HgSCN (#58) by r2SCAN -> average volume per atom 22.4 A^3/atom
CsCaTaO₄ (P2₁/m) by r2SCAN -> static dielectric constant ε$_{0}$ 68.9
AlGeS$_{3}$ (#148) by r2SCAN+rVV10 -> average volume per atom 19.8 A^3/atom
InPS$_{4}$ (#7) by r2SCAN+rVV10 (remark: without LO-TO splitting) -> ω$_{max}$(Γ) 582 cm^-1
Al$_{3}$Fe$_{8}$B$_{6}$ (#65) by r2SCAN -> average volume per atom 9.5 A^3/atom
SbAsTe$_{3}$ (#156) by r2SCAN -> electron band mass 0.13 m0
Y5InGe2 (Cmcm) by r2SCAN -> average volume per atom 26.6 A^3/atom
HgGaBSe4 (I-4) by r2SCAN, of the electrons alone, at long wavelengths -> refractive index anisotropy (Δn) 0.059, index of refraction (n) 2.803